We ran LDA on r2SCAN+rVV10 geometries on polar orthorhombic Pca2₁ ZrO₂ with Al on an Zr site paired with a vacant O site at the 180° domain wall on (010) (with the tetragonal pattern reversed and the polar layers in register, which is locally Pbca, charge +1, defect at (0, 0, 0) and (-0.25, -0.25, -0.25) of the non-polar parent's cell, 3-fold O site, one defect per 54 Å² of wall) (remark: not checked against measurements; the defect partly reverses its neighbours; the defect changes its form as the wall passes; uncorrected for its images' field, which can attract the wall) and found that its absolute energy difference between the two domains is 0.335 eV.